Simulation summary

LAK on r²SCAN geometries run on amorphous InGaZnO4, Ga atom (bonded to 4 O at 1.82 to 1.91 Å), defect-free, quenched sample 7 (remark: such values missed their lab check; a learned potential made the glass; the sign means little, as η is near 1) finished: C_Q (e²qQ/h) of ⁷¹Ga = -15.7 MHz